First-principles data

## clean Mo(110) vs. amorphous SiO2 with 4.1 OH/nm², initial uptake of GaCl3 with no inhibitor, precursor pressure of 10 Pa
transition-state theory on optB88-vdW//r²SCAN+rVV10 (no better than guessing on published processes) results
remark: r2SCAN+rVV10 missed its lab check on sticking probabilities; first steps on ideal surfaces, not a film's selectivity; one patch of a glass that a learned potential made; the slab has a lower form; this approach missed its lab check on selectivity; uptake on Mo(110) may be too high
log10[uptake rate on Mo(110) / uptake rate on SiO2] at 150 °C: 0.2
log10[uptake rate on Mo(110) / uptake rate on SiO2] at 250 °C: 0.6
log10[uptake rate on Mo(110) / uptake rate on SiO2] at 350 °C: 1.2